Computed values

formula, case, method, C-H separation at the saddle point for the dissociating bond [Å], H-O bond length in the transition state (forming bond) [Å], "imaginary frequency of the transition state (magnitude, rigid slab) [cm⁻¹]", Bader charge on the adsorbate in the transition state (net) [e], ZPVE correction to the forward barrier height [eV]
reaction Ru(C6H6)(chd)* + O* → Ru(cyclo[CCHCHCHCHCH])(chd)* + OH* on Ru(10-11), "chd: 1,3-cyclohexadiene", rev-vdW-DF2, 1.53, 1.15, 1054, -0.85, -0.16
conversion of adsorbed CHC(O)CHC(CH)O and adsorbed oxygen into adsorbed CHC(O)CC(CH)O and adsorbed OH on Ir(100), -, rev-vdW-DF2, 1.54, 1.21, 1467, -1.71, -0.16